Calculated properties

Within PBEsol, La2YLuO6 (space group P3m1) is found to have a formation energy from the elements of -3.6 eV per atom.
Ru3Co2NiAl6 (space group Cmmm) was studied in TPSS (remark: doubtful: it includes the strain energy of another functional's geometry), where its formation energy from the elements equals -0.6 eV per atom.
MgGeO2 (space group P4/nmm) was studied in vdW-DF-cx, where its formation energy from the elements equals -1.7 eV per atom.
Fe4Co3Pt (space group P4/mmm) was studied in PBEsol, where its formation energy from the elements equals 0.0 eV per atom.
Within LDA, YLuSi2O7 (space group C2) (remark: doubtful: it includes the strain energy of another functional's geometry) is found to have a formation energy from the elements of -3.5 eV per atom.
Within LDA, rhombohedral GeSe is found to have a formation energy from the elements of -0.3 eV per atom. Experimentally, GeSe (Pnma) has a formation enthalpy of -50.3 kJ/mol (298.15 K).
Within revPBE, In2PAs (space group Pm) (remark: doubtful: it includes the strain energy of another functional's geometry) is found to have a formation energy from the elements of -0.2 eV per atom.
WSiAs (space group P4/nmm) was studied in r²SCAN, where its formation energy from the elements equals -0.1 eV per atom.
ZrSi5N8 (space group Pm) was studied in PET-OMAD-S+D3(BJ) (machine-learned potential), where its formation energy from the elements equals -1.2 eV per atom.
YCd3 (space group Fm-3m) was studied in SevenNet-0 (machine-learned potential), where its formation energy from the elements equals -0.3 eV per atom.
W2MoReS8 (space group P-6m2) was studied in PET-OMat-S (machine-learned potential) (remark: doubtful: it includes the strain energy of another functional's geometry), where its formation energy from the elements equals -0.7 eV per atom.
PdAu7 (space group Fm-3m) was studied in PBE, where its formation energy from the elements equals 0.0 eV per atom.
FeCoB2 (space group I-4m2) was studied in LDA (remark: doubtful: it includes the strain energy of another functional's geometry), where its formation energy from the elements equals -0.5 eV per atom.
La2YCu3O6 (space group C2/m) was studied in MACE-MPA-0+D3(BJ) (machine-learned potential), where its formation energy from the elements equals -2.5 eV per atom.
Mn2Co4TlGa (space group R-3m) was studied in PET-OMat-S (machine-learned potential), where its formation energy from the elements equals 0.1 eV per atom.
Within MACE-MPA-0 (machine-learned potential), Li2TaNbO6 (space group R3) is found to have a formation energy from the elements of -2.7 eV per atom.
Within optB88-vdW, D019 Ti3Ga (space group P63/mmc) is found to have a formation energy from the elements of -0.3 eV per atom.
Within LDA, HfTi2Nb2N5 (space group R3m) (remark: doubtful: it includes the strain energy of another functional's geometry) is found to have a formation energy from the elements of -1.9 eV per atom.
CdSnO2 (space group P4/nmm) was studied in r2SCAN+D3(BJ), where its formation energy from the elements equals -1.2 eV per atom.
Ta3V (space group Cmmm) was studied in PET-MAD-S 1.6 (machine-learned potential), where its formation energy from the elements equals 0.0 eV per atom.
Within PBE+D3, Ca2AgGe (space group P4/mmm) is found to have a formation energy from the elements of -0.5 eV per atom.
Within MACE-MPA-0 (machine-learned potential), LaLuGa2O6 (space group P4/mmm) is found to have a formation energy from the elements of -2.6 eV per atom.
Zr2NbN3 (space group Cmcm) was studied in PET-OMat-S (machine-learned potential), where its formation energy from the elements equals -1.5 eV per atom.
Hf3ZrS8 (space group Pmm2) was studied in PBEsol, where its formation energy from the elements equals -1.4 eV per atom.